First-principles data

| Compound | Space group | System | Method | ΔHf [eV atom⁻¹] |
|---|---|---|---|---|
| monoclinic Cu2SiS3 | Cc | no spin | r2SCAN | -0.55 |